First-principles data

ordered Ga0.75Al0.25P0.25Sb0.75(11-20) surface [P3m1, trigonal], 4.2 Å film by DFT-HSE06 -> ionization potential 5.7 eV
Rb2TiCl4Br2(100) surface [I4/mmm, tetragonal], 14.3 Å film by DFT-r2SCAN -> ionization potential 7.0 eV
SnGeBi2Se5(010) surface [Cm, monoclinic], 5.8 Å film by HISS+SOC -> ionization potential 5.3 eV
MgPb3S4 [R-3m], (11-20) surface, 6.1 Å film by HISS -> ionization potential 5.2 eV
ordered Cs0.5Li0.5I(001) surface [Immm, orthorhombic], 8.6 Å film by DFT-r2SCAN -> ionization potential 5.9 eV
Ga2SiS(110) surface [I-42d, tetragonal], 9.8 Å film by DFT-HSE06 -> ionization potential 5.6 eV
ordered Cd0.8Hg0.2S0.6Te0.4(010) surface [Cm, monoclinic], 8.6 Å film by DFT-r2SCAN -> ionization potential 5.8 eV
ordered AlP0.25As0.75(11-20) surface [P3m1, trigonal], 9.9 Å film by SCAN+rVV10 -> ionization potential 5.8 eV
Pb3Sn3SeTe5(110) surface [P2/m, monoclinic], 7.7 Å film by MS2 -> ionization potential 4.8 eV
ordered Hg0.5Zn0.5Te(100) surface [Pmn21, orthorhombic], 8.9 Å film by DFT-r2SCAN -> ionization potential 5.3 eV
GdZnPO(11-20) surface [R-3m, rhombohedral], 9.7 Å film by DFT-PBEsol -> ionization potential 4.1 eV
K2Li2SnTe4 [Fmm2], (110) surface, 17.3 Å film by vdW-DF-cx -> ionization potential 5.5 eV
ordered Mg0.25Zn0.75O(010) surface [P21/m, monoclinic], 6.0 Å film by DFT-HSE06 -> ionization potential 5.8 eV
ordered HgS0.4Te0.6(100) surface [I-4m2, tetragonal], 6.7 Å film by DFT-r2SCAN (remark: doubtful: the cell's symmetry or starting geometry may have kept it from a lower structure) -> ionization potential 5.1 eV
KCl2(010) surface [C2/m, monoclinic], 6.5 Å film by HSE12 -> ionization potential 6.8 eV
SrCuBiS3(010) surface [P21/m, monoclinic], 3.9 Å film by DFT-r2SCAN -> ionization potential 4.6 eV
gamma-MnO2 [C2/m], (001) surface, 15.0 Å film by DFT (LDA) (remark: not the ground state) -> ionization potential 7.0 eV
MgCdSSe [P3m1], (11-20) surface, 6.3 Å film by DFT (LDA) -> ionization potential 6.3 eV
BaZn2Sb2(010) surface [Pnma, orthorhombic], 4.5 Å film by DFT-PBEsol -> ionization potential 4.2 eV
Ca2ZnO3 [Immm], (100) surface, 9.7 Å film by vdW-DF3-opt2 -> ionization potential 4.2 eV
ordered Sc0.2In0.6Al0.2N(100) surface [Imm2, orthorhombic], 6.9 Å film by DFT-r2SCAN -> ionization potential 5.0 eV
Ga2SSeTe(010) surface [Cc, monoclinic], 10.3 Å film by r²SCAN-L -> ionization potential 5.3 eV
C [Fd-3m], (111) surface, 4.1 Å film, hydrogen-capped by optB88-vdW -> ionization potential 4.4 eV
MgTe(100) surface [P42/mnm, tetragonal], 3.9 Å film by WC -> ionization potential 5.7 eV